## single Pb atom on suspended single-layer 1T-HfSe2 with one V_Se in the top face, adsorbed state reached from the upper face, periodic substrate layer of 47 atoms
r²SCAN+rVV10 results
remark: the spin state depends on the k-mesh
top filled electronic level, measured from the vacuum level on the side where the atom sits: -4.85 eV
absolute LUMO level on the vacuum scale, atom side: -4.76 eV

## In adatom on freestanding 1H-MoS2 (monolayer, ε = 4% biaxial tension) with one S vacancy on each side, nearest to each other, initial adsorption site, periodic layer of 79 atoms per supercell
r²SCAN+rVV10 results
top filled electronic level, measured from the vacuum level on the side where the atom sits: -5.55 eV
absolute LUMO level on the vacuum scale, atom side: -4.96 eV

## single Re atom on free-standing ML 1T-PtSe2 with a top-bottom Se vacancy pair at the shortest possible separation, initial adsorption site, periodic layer of 46 atoms per supercell
r²SCAN+rVV10 results
top filled electronic level, measured from the vacuum level on the side where the atom sits: -5.39 eV
absolute LUMO level on the vacuum scale, atom side: -4.65 eV

## single Re atom on suspended single-layer 1T-HfSe2 with one V_Se in the top face, adsorbed state reached from the upper face, periodic substrate layer of 47 atoms
r²SCAN+rVV10 results
top filled electronic level, measured from the vacuum level on the side where the atom sits: -5.59 eV
absolute LUMO level on the vacuum scale, atom side: -4.91 eV